r2SCAN+rVV10 gives gray As an average on-site force constant of As of 120 N/m.
r2SCAN+rVV10 and r2SCAN gives Zn2SnSe4 (#82) a maximum e33 over all directions of 0.21 C/m2, a longitudinal piezoelectric d constant maximised over direction of 3.3 pC/N, a largest piezoelectric shear constant d of 5.9 pC/N, an absolute value of the hydrostatic piezoelectric charge coefficient of 0.0 pC/N, a piezoelectric voltage constant g33 maximized over crystal orientation of 34.9 mV m/N and a highest thickness coupling coefficient k_t² of 0.5 %.
r2SCAN+rVV10 gives rock-salt RbH (#225) an average frequency weighted by the Rb partial VDOS of 64 cm^-1 and an average frequency weighted by the H partial VDOS of 580 cm^-1.
DFT-r2SCAN predicts that AgSe2 (#58) has a phonon free energy at 50 K of 20 meV atom⁻¹, a phonon free energy at 100 K of 13 meV atom⁻¹, a phonon free energy at 200 K of -16 meV atom⁻¹, a phonon free energy at 298 K of -56 meV atom⁻¹, a phonon free energy at 600 K of -223 meV atom⁻¹ and a phonon free energy at 1000 K of -504 meV atom⁻¹.